DFT results

When n-type conduction in Ba3GeO5 [No. 215] is calculated with r²SCAN+SOC, the max. power factor/τ (T = 300 K) is 2.7 ×10¹⁰ W/(m K² s), the max. power factor/τ (T = 600 K) is 7.4 ×10¹⁰ W/(m K² s) and the max. power factor/τ (T = 900 K) is 13 ×10¹⁰ W/(m K² s).
We ran HSE06+SOC on n-type conduction in platinum monosulfide [No. 84] and found that its maximum PF/τ at 300 K with a Seebeck coefficient of at least 100 μV/K in magnitude is 4.2 ×10¹⁰ W/(m K² s) and its maximum PF/τ at 600 K with a Seebeck coefficient of at least 100 μV/K in magnitude is 19 ×10¹⁰ W/(m K² s).
We ran r²SCAN+SOC on holes in ZnGaAlSe4 [I-4] and found that its maximum PF/τ at 300 K with a Seebeck coefficient of at least 100 μV/K in magnitude is 13 ×10¹⁰ W/(m K² s).
We ran HSE06+SOC on hole transport in BiInS3 [No. 11] and found that its max. power factor/τ (T = 300 K) is 23 ×10¹⁰ W/(m K² s), its max. power factor/τ (T = 600 K) is 43 ×10¹⁰ W/(m K² s) and its max. power factor/τ (T = 900 K) is 59 ×10¹⁰ W/(m K² s).
We ran r²SCAN+SOC on n-type conduction in GaSnSbO6 [No. 163] and found that its max. power factor/τ (T = 300 K) is 1.9 ×10¹⁰ W/(m K² s), its max. power factor/τ (T = 600 K) is 5.3 ×10¹⁰ W/(m K² s) and its max. power factor/τ (T = 900 K) is 9.5 ×10¹⁰ W/(m K² s).
We ran HSE06+SOC on hole transport in RuAsP [No. 31] and found that its maximum PF/τ at 300 K with a Seebeck coefficient of at least 100 μV/K in magnitude is 26 ×10¹⁰ W/(m K² s).
When electrons in GeAsP [P21] is calculated with HSE06+SOC, the maximum PF/τ at 600 K with a Seebeck coefficient of at least 100 μV/K in magnitude is 25 ×10¹⁰ W/(m K² s) and the maximum PF/τ at 900 K with a Seebeck coefficient of at least 100 μV/K in magnitude is 50 ×10¹⁰ W/(m K² s).
We ran r²SCAN+SOC on electrons in Sr4BiSbO [I4mm] and found that its maximum PF/τ at 300 K with a Seebeck coefficient of at least 100 μV/K in magnitude is 2.5 ×10¹⁰ W/(m K² s), its maximum PF/τ at 600 K with a Seebeck coefficient of at least 100 μV/K in magnitude is 7.8 ×10¹⁰ W/(m K² s) and its maximum PF/τ at 900 K with a Seebeck coefficient of at least 100 μV/K in magnitude is 21 ×10¹⁰ W/(m K² s).
We ran r²SCAN+SOC on holes in ZnSnP2 [P-4m2] (remark: The undoped crystal's own electrons and holes change the coefficient by 10 μV/K or more up to 10¹⁸ per cm³ at 900 K, and the second set's often at heavier doping and lower temperature too. Those values hang on the gap, and on giving electrons and holes the same relaxation time. r2SCAN usually makes a gap too narrow. HSE06 gives these bands a gap of 1.27 eV) and found that its max. power factor/τ (T = 300 K) is 14 ×10¹⁰ W/(m K² s), its max. power factor/τ (T = 600 K) is 42 ×10¹⁰ W/(m K² s) and its max. power factor/τ (T = 900 K) is 77 ×10¹⁰ W/(m K² s).
When holes in GaAl7N8 [Cm] is calculated with r²SCAN+SOC, the max. power factor/τ (T = 300 K) is 8.9 ×10¹⁰ W/(m K² s), the max. power factor/τ (T = 600 K) is 32 ×10¹⁰ W/(m K² s) and the max. power factor/τ (T = 900 K) is 53 ×10¹⁰ W/(m K² s).
When hole transport in K2TiHF7 [No. 11] is calculated with HSE06+SOC (remark: The holes are so heavy that they may hop rather than move in bands, which the calculation assumes), the max. power factor/τ (T = 300 K) is 8.0 ×10¹⁰ W/(m K² s), the max. power factor/τ (T = 600 K) is 6.1 ×10¹⁰ W/(m K² s) and the max. power factor/τ (T = 900 K) is 4.8 ×10¹⁰ W/(m K² s).
We ran HSE06+SOC on holes in C5H5N2NaO4 [P-1] and found that its max. power factor/τ (T = 300 K) is 4.5 ×10¹⁰ W/(m K² s), its max. power factor/τ (T = 600 K) is 7.5 ×10¹⁰ W/(m K² s) and its max. power factor/τ (T = 900 K) is 10 ×10¹⁰ W/(m K² s).
When hole transport in Na(H3PO4)(HSO4) [No. 4] is calculated with HSE06+SOC (remark: The holes are so heavy that they may hop rather than move in bands, which the calculation assumes), the max. power factor/τ (T = 300 K) is 6.1 ×10¹⁰ W/(m K² s), the max. power factor/τ (T = 600 K) is 5.7 ×10¹⁰ W/(m K² s) and the max. power factor/τ (T = 900 K) is 5.4 ×10¹⁰ W/(m K² s).
We ran HSE06+SOC on hole transport in Hf2ZrPt4Sb4 [No. 121] and found that its max. power factor/τ (T = 300 K) is 13 ×10¹⁰ W/(m K² s), its max. power factor/τ (T = 600 K) is 33 ×10¹⁰ W/(m K² s) and its max. power factor/τ (T = 900 K) is 49 ×10¹⁰ W/(m K² s).
We ran r²SCAN+SOC on n-type conduction in anti-Ruddlesden–Popper Ca4As2O and found that its max. power factor/τ (T = 300 K) is 2.9 ×10¹⁰ W/(m K² s), its max. power factor/τ (T = 600 K) is 7.8 ×10¹⁰ W/(m K² s) and its max. power factor/τ (T = 900 K) is 14 ×10¹⁰ W/(m K² s).
We ran r²SCAN+SOC on hole transport in CaV2O2F8 [No. 12] and found that its max. power factor/τ (T = 300 K) is 17 ×10¹⁰ W/(m K² s), its max. power factor/τ (T = 600 K) is 22 ×10¹⁰ W/(m K² s) and its max. power factor/τ (T = 900 K) is 21 ×10¹⁰ W/(m K² s).